Computed values

formula  symmetry  system  functional  strain energy [meV per atom]  uniaxial stress (tension positive) [GPa]
SnPtS2TeSe  C2/m  -2.4% strain applied along the [010] axis  rVV10  3.688  -2.041